First-principles data

Calculations on a Zn atom (bonded to 4 O; 3.24 Å from the defect) at an O vacancy holding one H (charge +1; as H on metal; the missing O was bonded to 2 In and 2 Zn; nearest metals Zn at 2.0 Å, Zn at 2.0 Å, In at 2.1 Å, Zn at 3.2 Å and Ga at 3.3 Å) in amorphous InGaZnO$_{4}$ quenched at 270 K/ps with HSE06 on r2SCAN geometries (remark: such values missed their lab check; a learned potential made the glass; includes a lasting rearrangement of the glass) yield a ⁶⁷Zn quadrupole coupling constant (C_Q) of 13.3 MHz.